Calculated properties

compound, symmetry, case, theory, remark, result
yttrium zirconium nitride (Y3Zr2N4), "P-3m1, no. 164", "neutral v_{Zr} center, 36-atom cell", HSE12s, -, N(E) within ~0.4 eV of EF 0.367 states/eV per atom
indium mercury telluride (In2HgTe2), "P-1, no. 2", "neutral Te_{i} center, 30-atom cell, from the pure elements", LDA, doubtful: it includes the strain energy of another functional's geometry, ΔEf -0.1 eV
mercury bismuth arsenide (HgBiAs), "P3m1, no. 156", "(11-20)-oriented surface, 10.2 Å film", HSE06, -, calculated min. direct gap 0.764 eV
Ba-Sr-Ca compound BaSr4Ca8, "C2/m, no. 12", -, PBEsol, -, unit-cell edge length a 12.65 angstrom; lattice parameter b 5.669 angstrom; c 16.46 angstrom; mass density 2.282 g/cm3; mean nearest-neighbour distance 3.923 angstrom; lattice angle β of the conventional cell 94.47 deg
Sr3CaZr4O12, Pm, -, PBEsol, -, effective mass of electrons 0.71 mₑ
scandium indium aluminum nitride (Sc2InAlN4), "P4mm, no. 99", "Pb_{Sc} center (site 2 of 2), 1 in 8", PBEsol, doubtful, net μ_spin per cell 0.355 Bohr magnetons; largest atomic spin magnetic moment 0.066 Bohr magnetons
HfNbCS, "P-6m2, no. 187", -, PBEsol, -, cell volume per atom 14 A^3/atom
Sb4S3Te3, P2/m, "sheet, 2 layers", LDA, "doubtful: the cells may differ in a second way, such as a distortion that only some of them made, so their differences needn't come from the stated change", conduction band minimum below the vacuum level 5.0 eV
indium gallium aluminum phosphide (In4GaAl3P8), "Pm, no. 6", "neutral v_{Al} center (site 1 of 3), 32-atom cell", AK13, "doubtful: the moment doesn't fit the electron count, so bands are partly filled on this k-mesh", net μ_spin per cell 2.566 Bohr magnetons; largest atomic spin magnetic moment 0.385 Bohr magnetons
HfZr4Se7Te3, P3m1, -, rVV10, -, incompressibility 32 GPa
francium silver antimonide (Fr3Ag3Sb2), "R-3m, no. 166", -, r2SCAN+SOC, doubtful, effective mass of electrons 0.47 mₑ
In7GaTe4Se4, "Pm, no. 6", -, r2SCAN+D4, doubtful: it includes the strain energy of another functional's geometry, formation enthalpy -0.5 eV atom⁻¹